{"formula": "elementary step cyclo[C(CH)CHCHCHCH]* → cyclo[C(C)CHCHCHCH]* + H* on the Ir(211) surface", "xc": "r2SCAN+rVV10//rev-vdW-DF2", "remark": "the same calculation in rev-vdW-DF2 missed its lab check", "activation barrier relative to the adsorbed reactant [eV]": 0.35}
{"formula": "decomposition of adsorbed NH₂NH to adsorbed NH₂ and adsorbed NH on the Mo(321) surface", "xc": "optB88-vdW//rev-vdW-DF2", "remark": "the same calculation in rev-vdW-DF2 missed its lab check", "activation barrier relative to the adsorbed reactant [eV]": 0.43}